Simulation summary

Crystal, Symmetry, Theory, Result
Cu2O, I41/amd, r²SCAN shifted to the HSE06 gap, computed blueshift of the absorption onset from the bandgap 0.12 eV; photon energy at which the direct absorption coefficient reaches 10 μm⁻¹ 1.69 eV; direct absorption coefficient at 589 nm 37 per μm; maximum theoretical PV efficiency for a 0.5-micrometer-thick absorber (direct absorption only) 28.5 %
IrNi6Co2, "C2/m, #12", r²SCAN, B_0 228 GPa